DFT results

WC predicts that a hafnium atom occupying a vanadium lattice site (Hf_V) in CsCl-type VRu (1 out of 16) has a density of electronic states g(E) within roughly 0.4 eV on either side of the Fermi level of 1.572 states/eV per atom.
BEEF-vdW predicts that B substituting for N in RuN2 in Pnnm (1 in 16) has a density of electronic states g(E) within roughly 0.4 eV on either side of the Fermi level of 0.459 states/eV per atom.
GGA-PBEsol gives FeIr2 in C2/c a density of electronic states g(E) within roughly 0.4 eV on either side of the Fermi level of 1.145 states/eV per atom and a highest spin magnetic moment among all atomic sites of 2.011 μB.
HSEsol gives a (11-20)-cut slab of Cs2KI3 (thickness ≈ 10 Å, indexed as {110} in the underlying cubic cell, Tl substituted for the outermost Cs) an electron affinity of 2.23 eV.
SevenNet-0+D3(BJ) (machine-learned potential) predicts that V substituting for Hf (site 1 of 2) in Hf3SnS8 in P2/m (1 in 6) has a substitution energy E_sub of 2.52 eV.
vdW-DF2 predicts that a niobium atom occupying a vanadium lattice site (Nb_V) in A15 V3Ni (1 out of 24) has a density of electronic states g(E) within roughly 0.4 eV on either side of the Fermi level of 1.359 states/eV per atom.
BEEF-vdW predicts that the neutral phosphorus vacancy (V_P) in GaAl3N3P in Amm2 (64 atoms per supercell) has a total magnetic moment per cell of 0.989 μB and a highest spin magnetic moment among all atomic sites of 0.035 μB.
GGA-PBEsol predicts that Sc4C2F(11-20) surface in R-3m (d_slab = 8.2 Å) has a surface energy γ of 1.81 J m-2.